Simulation summary

BiSeI (space group P21/m) was studied in rev-vdW-DF2, where its bulk modulus K equals 17 GPa.
In2Ce (space group #65) was studied in SevenNet-l3i5 (machine-learned potential), where its bulk modulus K equals 45 GPa.
Within MACE-MPA-0 (machine-learned potential), Sn2NiPd4In (space group #38) is found to have a bulk modulus K of 116 GPa.
Within PET-OMat-S (machine-learned potential), RhZr3 (space group #223) (in the Nb3Rh lattice) is found to have a bulk modulus K of 222 GPa.
Within PBEsol, MoW4Ge3 (space group #140) is found to have a bulk modulus K of 255 GPa.
Within MACE-MPA-0 (machine-learned potential), Mn2Ir3Mo (space group #12) (remark: not the ground state) is found to have a bulk modulus K of 203 GPa.
Ga6ScMg (space group #123) was studied in PET-OMat-S (machine-learned potential), where its bulk modulus K equals 57 GPa.
Co3Au7 (space group C2/m) was studied in MACE-MPA-0 (machine-learned potential), where its bulk modulus K equals 133 GPa.
Within PET-OMat-S (machine-learned potential), AlCoIrMn (space group #129) is found to have a bulk modulus K of 198 GPa.
Within HSE06, InRhNbLi (space group #216) (in the LiNbRhAl lattice) is found to have a bulk modulus K of 230 GPa.
GaNb (space group #62) was studied in PET-OMat-S (machine-learned potential), where its bulk modulus K equals 147 GPa.
Within PBEsol, BaCa2Sn4 (space group Immm) is found to have a bulk modulus K of 38 GPa.